Task: estimate the GGA-PBEsol result for Ga_Ti^× in Ti2Ga5 (P4/mbm, #127) (42-atom cell).
Answer: electronic DOS in a window of about ±0.4 eV centered on the Fermi energy 0.516 states/eV per atom

Q: What does GGA-PBEsol give for Pt_Rh (site 1 of 2) in Ti2CrRh2CoAl2 (P-4m2, #115) (1 in 8) (remark: doubtful)?
A: The electronic DOS in a window of about ±0.4 eV centered on the Fermi energy is 0.548 states/eV per atom, the total spin magnetic moment of the cell is 2.94 μ_B and the maximum local spin moment is 1.559 μ_B.

Task: estimate the GGA-PBEsol result for V_Au^× in Pd5AuIn2 (I4/mmm, #139) (32-atom cell).
Answer: electronic DOS in a window of about ±0.4 eV centered on the Fermi energy 0.564 states/eV per atom

Q: What does r2SCAN+rVV10 give for CaNi3Cu2 (P6/mmm, #191)?
A: The electronic DOS in a window of about ±0.4 eV centered on the Fermi energy is 0.889 states/eV per atom.

Q: What does GGA-PBEsol give for a neutral Ti-on-Zn antisite (next to 3 Ti and 8 Zn) in TiZn6 (R-3m) (28-atom cell)?
A: The electronic DOS in a window of about ±0.4 eV centered on the Fermi energy is 0.493 states/eV per atom.

Q: What does r²SCAN give for C_i^× in TiNbZn2 (P4/mmm, #123) (32-atom cell)?
A: The electronic DOS in a window of about ±0.4 eV centered on the Fermi energy is 0.599 states/eV per atom.

Task: estimate the HSE result for Ag_Zn (next to 2 Cu, 4 Ir and 6 Zn) in Ir2CuZn5 (I4/mmm, #139) (1 in 20).
Answer: electronic DOS in a window of about ±0.4 eV centered on the Fermi energy 0.262 states/eV per atom

Task: estimate the GGA-PBEsol result for Fe_Co (next to 10 Co and 2 Pd) in Co8Pd (I4/mmm, #139) (1 in 24).
Answer: electronic DOS in a window of about ±0.4 eV centered on the Fermi energy 1.078 states/eV per atom, spin polarization P close to the Fermi level -60.49 %, total spin magnetic moment of the cell 41.43 μ_B and maximum local spin moment 2.638 μ_B

Task: estimate the MS2 result for CaRh2GeP (I4mm, #107).
Answer: electronic DOS in a window of about ±0.4 eV centered on the Fermi energy 0.446 states/eV per atom

Q: What does optB88-vdW give for ZrNbCAs (P-3m1)?
A: The electronic DOS in a window of about ±0.4 eV centered on the Fermi energy is 0.238 states/eV per atom.

Task: estimate the r2SCAN-L result for TiCu8 (I4/mmm).
Answer: electronic DOS in a window of about ±0.4 eV centered on the Fermi energy 0.652 states/eV per atom

Task: estimate the HISS result for Co_Cu in NbCuAl2 (P4/mmm, #123) (1 in 8).
Answer: electronic DOS in a window of about ±0.4 eV centered on the Fermi energy 0.200 states/eV per atom, spin polarization P close to the Fermi level -11.69 %, total spin magnetic moment of the cell 2.966 μ_B and maximum local spin moment 2.346 μ_B

Task: estimate the GGA-PBEsol result for SrRhZnIn (R3m, #160) (remark: doubtful: the average over energy may be far from the value at the Fermi level itself, and can even change the other way).
Answer: electronic DOS in a window of about ±0.4 eV centered on the Fermi energy 0.559 states/eV per atom

Task: estimate the BEEF-vdW result for WPt14Pd (P4/mmm, #123).
Answer: electronic DOS in a window of about ±0.4 eV centered on the Fermi energy 1.226 states/eV per atom

Q: What does r²SCAN give for V_Ti^× (13-fold site) in Ti6CoGa2 (P-62m, #189) (27-atom cell)?
A: The electronic DOS in a window of about ±0.4 eV centered on the Fermi energy is 1.011 states/eV per atom.

Task: estimate the GGA-PBEsol result for In_Zn in FeIr2Zn (P4/mmm, #123) (1 in 8).
Answer: electronic DOS in a window of about ±0.4 eV centered on the Fermi energy 0.902 states/eV per atom, spin polarization P close to the Fermi level 0.02 %, total spin magnetic moment of the cell 0.117 μ_B and maximum local spin moment 2.232 μ_B

Q: What does HSE06+D3(BJ) give for Ti_Te^× (site 2 of 7) in Zr3TiSeTe7 (P3m1, #156) (36-atom cell)?
A: The electronic DOS in a window of about ±0.4 eV centered on the Fermi energy is 0.427 states/eV per atom.

Task: estimate the HSE12 result for BaPd6Sb4 (P-6m2, #187).
Answer: electronic DOS in a window of about ±0.4 eV centered on the Fermi energy 0.342 states/eV per atom

Task: estimate the HISS result for Mo_Nb in Nb2C (Pbcn, #60) (1 in 16).
Answer: electronic DOS in a window of about ±0.4 eV centered on the Fermi energy 0.267 states/eV per atom

Q: What does r²SCAN give for V3Zn3Al (P63/m, #176)?
A: The electronic DOS in a window of about ±0.4 eV centered on the Fermi energy is 0.611 states/eV per atom.

Task: estimate the optB86b-vdW result for Bi_Sb in La6RhSb2 (P31m, #157) (1 in 6).
Answer: electronic DOS in a window of about ±0.4 eV centered on the Fermi energy 1.182 states/eV per atom

Task: estimate the GGA-PBEsol result for P_B in Co2B (I4/mcm, #140) (12.5% P).
Answer: electronic DOS in a window of about ±0.4 eV centered on the Fermi energy 1.064 states/eV per atom, spin polarization P close to the Fermi level -45.26 %, total spin magnetic moment of the cell 13.5 μ_B and maximum local spin moment 0.975 μ_B

Q: What does HSE give for Sc7BCl12 (R-3, #148)?
A: The electronic DOS in a window of about ±0.4 eV centered on the Fermi energy is 0.369 states/eV per atom.

Q: What does r²SCAN give for Bi substituting for Po in YPo (Fm-3m) (12.5% Bi)?
A: The electronic DOS in a window of about ±0.4 eV centered on the Fermi energy is 0.609 states/eV per atom.

Q: What does r²SCAN give for a neutral Mg vacancy (site 5 of 5) in Mg15Sc (P-6m2) (48-atom cell)?
A: The electronic DOS in a window of about ±0.4 eV centered on the Fermi energy is 0.458 states/eV per atom.

Q: What does DFT-LDA give for Hf6InN (R-3)?
A: The electronic DOS in a window of about ±0.4 eV centered on the Fermi energy is 0.831 states/eV per atom.

Task: estimate the r2SCAN+SOC result for Ti_V (site 2 of 2) in V2WMoSi8 (P2/m, #10) (1 in 4).
Answer: electronic DOS in a window of about ±0.4 eV centered on the Fermi energy 0.305 states/eV per atom

Q: What does r2SCAN+rVV10 give for Al_Ni in HfNiP (P-6m2, #187) (1 in 12)?
A: The electronic DOS in a window of about ±0.4 eV centered on the Fermi energy is 0.418 states/eV per atom.

Q: What does optPBE-vdW give for V_O^× in Ba4GaO (Pmn21, #31) (24-atom cell)?
A: The electronic DOS in a window of about ±0.4 eV centered on the Fermi energy is 1.016 states/eV per atom.

Task: estimate the HSE result for Sc_La^× in LaSc2O4 (Fd-3m, #227) (56-atom cell).
Answer: electronic DOS in a window of about ±0.4 eV centered on the Fermi energy 0.323 states/eV per atom

Task: estimate the r2SCAN+D3(BJ) result for V_N^× (site 1 of 5) in Hf6Zr2C3N5 (Cm, #8) (48-atom cell).
Answer: electronic DOS in a window of about ±0.4 eV centered on the Fermi energy 0.245 states/eV per atom

Q: What does HSE give for Y substituting for Sr in Sr2CaPd4In3 (C222) (1 in 6)?
A: The electronic DOS in a window of about ±0.4 eV centered on the Fermi energy is 0.462 states/eV per atom.